Simulation summary

Formula	Space group	Method	Remark	Result
ordered ZnS0.5Se0.25Te0.25	I-42m, #121	DFT (PBEsol)	-	calculated smallest direct gap 1.243 eV
ordered W0.5Mo0.5Co4Al	P3m1, #156	DFT (PBEsol)	-	density of states within about 0.4 eV of the Fermi level 1.365 states/eV per atom; spin polarisation near the Fermi level -4.66 %; largest spin moment on one atom 0.544 μB
GaSc2Y3N6	Pmm2, #25	MACE-MPA-0 (machine-learned potential)	-	volume 13 Å³/atom
Ni3Co3V2	Pmmm, #47	DFT (PBEsol)	-	density of states within about 0.2 eV of the Fermi level 0.706 states/eV per atom; spin polarisation near the Fermi level -38.98 %; largest spin moment on one atom 0.302 μB
NbGeSi2O8	Pm, #6	MACE-MPA-0 (machine-learned potential)	without LO-TO splitting	highest zone-center phonon frequency 849 cm-1
NiRuScGe2	I-4m2, #119	OFR2	-	density of states within about 0.2 eV of the Fermi level 0.498 states/eV per atom
Hg3SeTe2	C2, #5	DFT (PBEsol)	-	elastic Debye temperature 138.1 K
ZnNi6Hf	P-6m2, #187	HISS	-	calculated band gap 0.0 eV
Co5RuWNb	Pmm2, #25	DFT-LDA	doubtful: the average over energy may be far from the value at the Fermi level itself, and can even change the other way	density of states within about 0.2 eV of the Fermi level 0.922 states/eV per atom
Sn2Ca3O7	I4/mmm, #139	OFR2	-	volume 13 Å³/atom
NiPtCo2	Pmmm, #47	r2SCAN meta-GGA	without LO-TO splitting	highest zone-center phonon frequency 251 cm-1
CrMn2ZnO6	R3, #146	vdW-DF-cx	-	net magnetic moment 0.4 μB/atom